Task: estimate the optB88-vdW result for YIrGe(110) [Pnma, No. 62] (3.6 Å thick).
Answer: density of states within about 0.2 eV of the Fermi level 0.496 states/eV per atom

Q: What does rMS-RPBEl give for the (110) surface of Ca3Pd2As4 [C2/m] (8.1 Å film)?
A: The density of states within about 0.2 eV of the Fermi level is 0.360 states/eV per atom.

Q: What does SOGGA give for the (110) surface of Pd5Zn6 [C2/m] (10.5 Å film)?
A: The density of states within about 0.2 eV of the Fermi level is 0.329 states/eV per atom.

Q: What does r²SCAN give for an isolated sheet of PdNb₂S₆ [C2/m, No. 12] (number of layers: 2)?
A: The density of states within about 0.2 eV of the Fermi level is 0.141 states/eV per atom.

Q: What does GAM give for Au₂AgZn₄(0001) [R-3m, No. 166] (13.8 Å thick)?
A: The density of states within about 0.2 eV of the Fermi level is 0.296 states/eV per atom.

Task: estimate the BEEF-vdW result for the (100) surface of Sc4AsS3 [I4/mmm] (13.1 Å film) (remark: doubtful).
Answer: density of states within about 0.2 eV of the Fermi level 0.605 states/eV per atom

Task: estimate the r²SCAN+SOC result for V₃Ga₂ [P4/mbm, No. 127].
Answer: density of states within about 0.2 eV of the Fermi level 0.502 states/eV per atom

Q: What does GGA-PBEsol give for the (0001) surface of Rh2In3 [P-3m1] (21.9 Å film)?
A: The density of states within about 0.2 eV of the Fermi level is 0.541 states/eV per atom.

Task: estimate the PBEsol+SOC result for Ce2O2S [P-3m1].
Answer: density of states within about 0.2 eV of the Fermi level 2.099 states/eV per atom, largest spin moment on one atom 0.803 μB and largest orbital moment on one atom, in size 0.662 μB

Task: estimate the DFT-LDA result for Ir₈In(100) [I4/mmm, No. 139] (8.2 Å thick).
Answer: density of states within about 0.2 eV of the Fermi level 1.466 states/eV per atom

Task: estimate the rev-vdW-DF2 result for a sheet of HfZrTaS6 [Cm] (1 layer).
Answer: density of states within about 0.2 eV of the Fermi level 0.329 states/eV per atom

Q: What does GGA-PBEsol give for ScPdCu [Cmcm]?
A: The density of states within about 0.2 eV of the Fermi level is 0.728 states/eV per atom, the shear modulus (Hill average) is 41.12 GPa, the Young's modulus (Hill average) is 111.4 GPa, the Poisson's ratio (Hill average) is 0.354, the longitudinal speed of sound in a polycrystal is 4.942 km/s and the transverse speed of sound in a polycrystal is 2.346 km/s.

Task: estimate the r²SCAN result for Pd₄NiAl₅ [P4/mmm, No. 123].
Answer: density of states within about 0.2 eV of the Fermi level 0.311 states/eV per atom

Q: What does HISS give for the (101) surface of V4Ru4Ni5 [I4/m] (10.4 Å film)?
A: The density of states within about 0.2 eV of the Fermi level is 0.491 states/eV per atom.

Q: What does HISS give for Mo₂CSi(11-20) [P-6m2, No. 187] (4.4 Å thick)?
A: The density of states within about 0.2 eV of the Fermi level is 0.483 states/eV per atom.

Q: What does GGA-PBEsol give for LiMgPtSb [F-43m, No. 216]?
A: The density of states within about 0.2 eV of the Fermi level is 0.123 states/eV per atom.

Task: estimate the r²SCAN+rVV10 result for α-FeSi₂(001) (10.2 Å thick).
Answer: density of states within about 0.2 eV of the Fermi level 0.446 states/eV per atom

Task: estimate the r²SCAN+SOC result for YbAl₂Ge₂(0001) [P-3m1, No. 164] (6.7 Å thick).
Answer: density of states within about 0.2 eV of the Fermi level 3.404 states/eV per atom

Task: estimate the HSE12s result for the (110) surface of ScNi2Ga [Fm-3m] (10.5 Å film).
Answer: density of states within about 0.2 eV of the Fermi level 0.493 states/eV per atom

Q: What does r²SCAN give for W₅Mo(101) [P4/mmm, No. 123] (12.0 Å thick)?
A: The density of states within about 0.2 eV of the Fermi level is 0.638 states/eV per atom.

Q: What does r²SCAN give for Ag₂Al(100) [C2/c, No. 15] (14.2 Å thick)?
A: The density of states within about 0.2 eV of the Fermi level is 0.283 states/eV per atom.

Q: What does rVV10 give for an isolated sheet of GdTe₃ [Cmcm, No. 63] (number of layers: 2) (remark: doubtful)?
A: The density of states within about 0.2 eV of the Fermi level is 0.333 states/eV per atom and the spin polarisation near the Fermi level is -1.83 %.

Q: What does DFT-LDA give for Fe₂CoNi(11-20) [R3m, No. 160] (7.4 Å thick) (remark: doubtful: the cells may differ in a second way, such as a distortion that only some of them made, so their differences needn't come from the stated change)?
A: The density of states within about 0.2 eV of the Fermi level is 1.140 states/eV per atom and the spin polarisation near the Fermi level is -71.48 %.

Task: estimate the GGA-PBEsol result for Nb₅Cu(101) [P4/mmm, No. 123] (12.4 Å thick).
Answer: density of states within about 0.2 eV of the Fermi level 1.010 states/eV per atom